Q: What does r2SCAN meta-GGA give for Ge1 Pb1 Si8 Sn2 [Cm, no. 8] (remark: doubtful: it includes the strain energy of another functional's geometry)?
A: The heat of formation is 0.18 eV per atom.

Q: What does PET-OMAD-S (machine-learned potential) give for Ge2 Pt1 Zr1 [Pmn2_1, no. 31]?
A: The heat of formation is -0.64 eV per atom.

Task: estimate the r2SCAN+rVV10 result for Ge1 Sb2 Se1 Te3 [Cm, no. 8] (remark: doubtful: it includes the strain energy of another functional's geometry).
Answer: heat of formation -0.13 eV per atom

Task: estimate the PBE+D3(BJ) result for Hf2 Nb2 S10 Zr1 [Cm, no. 8].
Answer: heat of formation -1.45 eV per atom

Task: estimate the DFT (PBEsol) result for Hf3Co3Ge2Si [P-6].
Answer: heat of formation -0.75 eV per atom

Task: estimate the LAK result for ordered Sn0.75Si0.25C [P-43m, no. 215].
Answer: heat of formation 0.56 eV per atom

Q: What does DFT (PBE) give for cesium tellurium chloride [Fm-3m, no. 225] (remark: doubtful: it includes the strain energy of another functional's geometry)?
A: The heat of formation is -1.30 eV per atom.

Q: What does DFT (PBE) give for a 2D sheet of ordered As2S1.5Se1.5?
A: The heat of formation is -0.10 eV per atom.

Task: estimate the PET-MAD-S 1.6 (machine-learned potential) result for B6 N1 P5 [P31m, no. 157].
Answer: heat of formation -0.43 eV per atom

Task: estimate the SCAN result for TiGeO4 [P21/c].
Answer: heat of formation -2.59 eV per atom

Task: estimate the DFT (PBEsol) result for ordered In0.5Ga0.25Al0.25Sb [Cm, no. 8].
Answer: heat of formation -0.08 eV per atom

Q: What does DFT (PBE) give for Br3 Cs1 Ti1 [P6_3/mmc, no. 194] (remark: doubtful: it includes the strain energy of another functional's geometry)?
A: The heat of formation is -1.53 eV per atom.